First-principles data

When K2UWO6 (I4/mmm) is calculated with r2SCAN+U, the theoretical band-gap energy is 1.41 eV.

We ran r2SCAN+U on triclinic Sm$_{2}$Co(SO$_{4}$)$_{2}$(TeO$_{3}$)$_{2}$ (P$\bar{1}$) and found that its cobalt electric field gradient (V$_{zz}$) is 10.2 ×10²¹ V/m², its asymmetry parameter of the electric field gradient at Co is 0.45, its Co quadrupolar coupling constant C$_{Q}$ (absolute value) is 104 MHz, its maximum cobalt nuclear quadrupole resonance (NQR) frequency is 21.8 MHz, its tellurium electric field gradient (V$_{zz}$) is -48.8 ×10²¹ V/m² and its asymmetry parameter of the electric field gradient at Te is 0.13.

We ran r2SCAN meta-GGA on CsRbCl2F8 (I-4) and found that its hole effective mass m$_{h}$* in the (001) plane is 7.5 m_e and its c-axis hole mass m$_{h}$,c is 3.0 m_e.

When monoclinic V$_{3}$Sb$_{2}$ (C2/m) is calculated with r2SCAN meta-GGA, the second-order elastic constant C$_{11}$ is 168 GPa, the second-order elastic constant C$_{12}$ is 24.2 GPa, the second-order elastic constant C$_{13}$ is 30.0 GPa, the second-order elastic constant C$_{22}$ is 82.6 GPa, the second-order elastic constant C$_{23}$ is 34.1 GPa and the second-order elastic constant C$_{33}$ is 148 GPa.

When orthorhombic Fr$_{2}$LiMnO$_{4}$ (Cmc2$_{1}$) is calculated with r2SCAN+U, the occupation n_3d per Mn atom is 4.8, the barycentre of the filled part of the Mn 3d band referenced to the valence band edge E$_{v}$ is -4.24 eV, the occupation n_2p per O atom is 5.0 and the barycentre of the filled part of the O 2p band referenced to the valence band edge E$_{v}$ is -2.78 eV.

When orthorhombic Ca$_{2}$IrPtZn (Imm2) is calculated with r2SCAN meta-GGA, the rigidity modulus is 39.6 GPa, the E-modulus is 104 GPa, the Poisson's ratio σ is 0.31, the mass per unit volume is 8.64 g/cc, the incompressibility K is 90.0 GPa and the universal anisotropy index A^U is 0.45.

We ran r2SCAN meta-GGA on tetragonal ZrNb$_{2}$Al$_{4}$ (I4/mmm) and found that its reflectance at a wavelength of 450 nm is 52 %, its reflectance at a wavelength of 550 nm is 51 %, its reflectance at a wavelength of 633 nm is 49 % and its reflectance at a wavelength of 650 nm is 50 %.

When orthorhombic La$_{2}$InBi (Cmcm) is calculated with r2SCAN+rVV10, the second-order elastic constant C$_{11}$ is 86.8 GPa, the second-order elastic constant C$_{12}$ is 29.2 GPa, the second-order elastic constant C$_{13}$ is 46.2 GPa, the second-order elastic constant C$_{22}$ is 87.8 GPa, the second-order elastic constant C$_{23}$ is 21.7 GPa and the second-order elastic constant C$_{33}$ is 85.2 GPa.